r²SCAN (VASP) gives S on Si's site at the quadruple Shockley stacking fault (4,4) on (0001) in SiC in P63mc (4H polytype, Zhdanov numbers counted towards the Si face, charge 0, relative to its cubic site in the bulk) (remark: not checked against measurements; a lower structure may be missing) a site energy (0.9 Å from the fault's middle towards the anion face, in hexagonal stacking) of -0.011 eV, a site energy (1.6 Å from the fault's middle towards the cation face, in cubic stacking) of -0.049 eV, a site energy (3.5 Å from the fault's middle towards the anion face, in cubic stacking) of -0.125 eV, a site energy (4.1 Å from the fault's middle towards the cation face, in cubic stacking) of -0.074 eV and a site energy (14.2 Å from the fault's middle towards the cation face, in hexagonal stacking) of 0.024 eV. HSE06 on r²SCAN geometries (VASP) predicts that substitutional Pb on the Ge site at the I3 (T2) (0001) stacking fault in germanium in P6₃/mmc (charge 0, relative to its site in the bulk) (remark: not checked against measurements) has a site energy (1.2 Å from the fault's middle, in hexagonal stacking) of 0.001 eV and a site energy (2.1 Å from the fault's middle, in cubic stacking) of 0.039 eV. r²SCAN (VASP) predicts that Cd on Ga's site at the coherent twin boundary on (111) in GaAs in F-43m (a rotation twin, charge -1, relative to its site in the bulk on the polar fault's lower-energy side) (remark: not checked against measurements; uncertain by about 0.005 eV from the potential step across the fault) has a site energy (1.2 Å from the fault's middle towards the anion face, in hexagonal stacking) of -0.026 eV, a site energy (2.0 Å from the fault's middle towards the cation face, in cubic stacking) of -0.005 eV, a site energy (4.5 Å from the fault's middle towards the anion face, in cubic stacking) of 0.002 eV and a site energy (5.3 Å from the fault's middle towards the cation face, in cubic stacking) of 0.003 eV.